* amorphous phase of InGaZnO4 (270 K/ps quench), mean spectrum of 8 random O atoms, defect-free, quenched sample 1, 1 eV broadening, energy scale calibrated to ZnO's measured peak: r²SCAN with a full core hole (remark: such values missed their lab check; a learned potential made the glass) onset energy of the oxygen K-edge NEXAFS spectrum at the 0.25 Mb level 532.00 eV, center of mass of the O K-edge XAS spectrum between 528 and 548 eV 538.46 eV, energy position E_max of the only O K-edge XAS maximum 534.0 eV